{"compound": "rhombohedral Ba12Sr4ZrTi15O48", "space_group": "R3m, rhombohedral", "method": "r2SCANh", "E_form [eV atom⁻¹]": -3.45}
{"compound": "La7Ti8RuSb8O48", "space_group": "P312", "method": "r2SCANh", "E_form [eV atom⁻¹]": -2.72}
{"compound": "tetragonal Zn5In2S8", "space_group": "I-4m2, tetragonal", "method": "DFT-LDA", "E_form [eV atom⁻¹]": -0.73}
{"compound": "orthorhombic SrGa2B2O7", "space_group": "Cmcm, orthorhombic", "method": "r²SCAN", "E_form [eV atom⁻¹]": -2.56}
{"compound": "orthorhombic Na7Sr8Mn8CuH48", "space_group": "Imm2, orthorhombic", "method": "r²SCAN", "E_form [eV atom⁻¹]": -0.32}
{"compound": "tetragonal V5Si4", "space_group": "P41212, tetragonal", "method": "r²SCAN", "E_form [eV atom⁻¹]": -0.51}
{"compound": "perite PbBiO2Cl", "method": "r2SCAN+rVV10", "E_form [eV atom⁻¹]": -1.49}
{"compound": "Mg4Ag5In", "space_group": "P4/mmm", "method": "r²SCAN", "E_form [eV atom⁻¹]": -0.18}
{"compound": "KAgSn3", "space_group": "I4mm", "method": "r2SCAN+rVV10", "E_form [eV atom⁻¹]": -0.17}
{"compound": "monoclinic Zn4Ti5SiO16", "space_group": "Cm, monoclinic", "method": "r2SCANh", "E_form [eV atom⁻¹]": -2.74}
{"compound": "monoclinic RaCa7Zr12O32", "space_group": "Cm, monoclinic", "method": "r²SCAN", "E_form [eV atom⁻¹]": -3.55}
{"compound": "ZrTe", "space_group": "P-6m2", "method": "GGA-PBEsol", "E_form [eV atom⁻¹]": -0.99}